Calculated properties

Formula, Symmetry, Functional, Remark, Result
cubic ScNiSb(110)/TiO₂(110) [P4₂/mnm] interface, -, r2SCAN+rVV10, -, work of interfacial separation 1.15 J/m2; shortest nearest-neighbor distance across the interface 2.00 Å; interface dipole (ID) -0.856 eV
Fm-3m PaAs(100) on Fm-3m BaO(100), -, r2SCAN+rVV10 with HSE06 band edges, this method failed a lab check: a barrier's change between two metals on one substrate, φ_Bn -0.0260 eV; φ_Bp 3.25 eV
I41/a SrWO4(001) on F-43m SiGe(110), -, r2SCAN+rVV10, -, work of interfacial separation 0.821 J/m2; shortest nearest-neighbor distance across the interface 1.75 Å; interface dipole (ID) -1.27 eV
cubic NbN(100)/tetragonal ThCl₄(001) interface, -, r2SCAN+rVV10, -, shortest nearest-neighbor distance across the interface 2.23 Å; interface dipole (ID) -0.543 eV
NiSi on Ge(110), -, r2SCAN, -, specific interfacial energy 1.06 J/m2
monoclinic Pb₂O₃(10-2)/rhombohedral CaCN₂(01-12) interface, -, r2SCAN+rVV10, -, work of interfacial separation 0.719 J/m2; shortest nearest-neighbor distance across the interface 2.29 Å; interface dipole (ID) 0.655 eV
interface between Sn(100) and NaF(110) (rock salt structure), -, r2SCAN+rVV10, this method failed a lab check: a work of adhesion's change between two substrates, work of separation (WoS) 0.350 J/m2; interfacial work of adhesion (bounded above by 2γ of the metal) 0.348 J/m2; contact angle 114 degrees
"cubic Ca(100)/tetragonal LaCuOS(001) interface, fit 2", -, r2SCAN+rVV10, this method failed a lab check: work of separation, work of interfacial separation 2.55 J/m2
tetragonal BaO₂(110)/rhombohedral Al₂O₃(01-12) interface, -, r2SCAN+rVV10, -, work of interfacial separation 1.10 J/m2; shortest nearest-neighbor distance across the interface 1.84 Å; interface dipole (ID) -2.66 eV
AlSiCN, P3m1, HSE06, -, calculated E_g (direct) 1.48 eV
"cubic K(111) on top of rhombohedral RbLaO₂(0001), fit 2", -, r2SCAN+rVV10 with HSE06 band edges, this method failed a lab check: a barrier's change between two metals on one substrate, φ_Bn 1.54 eV; φ_Bp 3.20 eV
"orthorhombic Cs₂S(100)/tetragonal Cu₂ZnSnS₄(001) interface, fit 3", -, r2SCAN+rVV10, -, shortest nearest-neighbor distance across the interface 2.39 Å